First-principles data

With GGA-PBEsol, we obtain for the band of the bend of OH bonded to Si (2 modes per cell) at the reacting site after the step O-H* + Si(nPr)Cl3 → O-SiCl3* + C3H8 on α-cristobalite SiO2(101) with 4.9 single silanols per nm² (1.6 nm² cell) (remark: not checked against measurements; the product may have lower forms; less sure, as it couples to atoms that were held) an infrared intensity (per cell, field normal to the surface) of 74 km/mol.

Calculations on the band of the scissor of BH2 bonded to Ge and Si (one mode per cell) at the reacting site after the step BH3(g) → BH2* + H* (at the two atoms of one dimer (bare Si and bare Ge)) on otherwise H-terminated Si(001)-2×1 (2.4 nm² cell) with GGA-PBEsol (remark: not checked against measurements; the product may have lower forms; rough, from few k-points) yield an infrared intensity (per cell, summed over both in-plane directions) of 34 km/mol.